Computed values

harmonic transition-state theory on r2SCAN+rVV10//rev-vdW-DF2 predicts that the reaction Ru(C6H6)(chd)* → Ru(cyclo[CCHCHCHCHCH])(chd)* + H* on Ru(0001) precovered with 10.1 H per nm² (1.59 nm² cell, chd: 1,3-cyclohexadiene) (remark: the same calculation in rev-vdW-DF2 missed its lab check on clean surfaces' barriers; the search may have missed a lower arrangement of the layer; may be too fast, as any rise to the separated fragments isn't counted) has a log₁₀ of the forward rate constant kf (s⁻¹) at 200 °C of 5.6, a log₁₀ of the forward rate constant kf (s⁻¹) at 300 °C of 6.9 and a log₁₀ of the forward rate constant kf (s⁻¹) at 400 °C of 7.8.